According to harmonic transition-state theory on r2SCAN+rVV10//rev-vdW-DF2, the surface reaction between N(CH3)2* and HCOOH* giving HN(CH3)2* and HCOO* on molybdenum (111) (remark: the same calculation in rev-vdW-DF2 missed its lab check on barriers) has a log10 of the forward rate constant in s⁻¹ (200 °C, per site at unit coverages) of 7.6, a log10 of the forward rate constant in s⁻¹ (300 °C, per site at unit coverages) of 8.4, a log10 of the forward rate constant in s⁻¹ (400 °C, per site at unit coverages) of 9.0 and a log10 of the backward rate constant in s⁻¹ (300 °C, per site at unit coverages) of 5.0.
At the HSE06 hybrid DFT level, Li_Hf in monoclinic hafnium oxide (P2_1/c) (total magnetic moment 3 μB for q = +2 and 2 μB for q = +1) (remark: the same atoms are lower as another defect; the spin is unsure; such energies were too low in their lab check) shows a vertical emission energy if radiative (electron capture at charge +2) of 4.21 eV.
According to ωB97M-V//ωB97X-D3(BJ), the reactant complex of the gas-phase ligand exchange Nb((CH3)3CN)(N(CH3)2)3 + BH3 → NbH((CH3)3CN)(N(CH3)2)2 + BH2N(CH3)2 (singlet spin state) (remark: not checked against measurements) has an enthalpy at 298 K relative to the separated reactants of -159.9 kJ/mol.
At the HSE06 hybrid DFT level, a near-interfacial (V_O + NH) defect in a-SiO2/a-InGaZnO4 heterostructure model 2 (depth in a-InGaZnO4 = 1.3 Å, relative to interface 2) (remark: one site in one model; a lower structure may be missing; not checked against measurements) shows a binding energy (positive if bound) relative to a free NH radical (Fermi level at the CBM of amorphous InGaZnO4) of 3.90 eV.